{"compound": "gaseous AsOF3⁺", "system": "doublet, cation of: trifluorooxoarsenic", "method": "ωB97X-D3(BJ)", "As–O separation [Å]": 1.724, "distance from the arsenic centre to a ligand fluorine atom [Å]": 1.639, "smallest F–As–F valence angle [degrees]": 107, "largest F–As–F bond angle [degrees]": 109, "smallest angle between As–F and As–O bonds at the same As atom [degrees]": 107, "θ_max(F–As–O) [degrees]": 112}
{"compound": "gaseous As(OMe)⁻", "system": "doublet, anion of: methoxoarsenic", "method": "ωB97X-D3(BJ)", "As–O separation [Å]": 1.861}
{"compound": "the first transition state in the aqueous cleavage of the As-O bond of As(OH)2-OAs(OH)2 (a cluster model of the native oxide of a III-V compound of As) by OH⁻", "system": "3 further explicit waters, etchant at 1 mol/L, associative path; at this point: As-O forms", "method": "B3LYP-D4/C-PCM", "length of the As–O bond to the leaving group [Å]": 1.853, "absolute value of the imaginary frequency [cm-1]": 69, "As-O distance (forming bond) [Å]": 2.548, "∠(incoming group···central atom–leaving group) [degrees]": 165}
{"compound": "gaseous AsO⁻", "system": "triplet, anion of: arsenic monoxide", "method": "ωB97X-D3(BJ)", "As–O separation [Å]": 1.681}
{"compound": "the first transition state in the aqueous cleavage of the As-O bond of As(OH)2-OAs(OH)2 (a cluster model of the native oxide of a III-V compound of As) by F⁻", "system": "3 further explicit waters, etchant at 1 mol/L, associative path; at this point: As-F forms", "method": "B3LYP-D4/C-PCM", "remark": "the vibrations don't confirm a saddle", "length of the As–O bond to the leaving group [Å]": 1.860, "As-F distance (forming bond) [Å]": 2.482, "∠(incoming group···central atom–leaving group) [degrees]": 168}
{"compound": "second transition state in the aqueous cleavage of the As-O bond of As(OH)2-OAs(OH)2 (a cluster model of the native oxide of a III-V compound of As) by acid hydrolysis with H3O⁺", "system": "3 further explicit waters, etchant at 1 mol/L, associative path; at this point: As-O breaks and H transfer", "method": "B3LYP-D4/C-PCM", "length of the As–O bond to the leaving group [Å]": 2.702, "absolute value of the imaginary frequency [cm-1]": 628}
{"compound": "intermediate in the aqueous cleavage of the As-O bond of As(OH)2-OAs(OH)2 (a cluster model of the native oxide of a III-V compound of As) by OH⁻", "system": "3 further explicit waters, etchant at 1 mol/L, associative path; at this point: adduct", "method": "B3LYP-D4/C-PCM", "length of the As–O bond to the leaving group [Å]": 2.038}
{"compound": "gaseous As(O)H2⁻", "system": "singlet, anion of: dihydridooxoarsenic", "method": "ωB97X-D3(BJ)", "As–O separation [Å]": 1.691, "distance from the arsenic centre to a ligand hydrogen atom [Å]": 1.580, "∠H–As–H [degrees]": 88, "angle between the As–H and As–O bonds [degrees]": 105}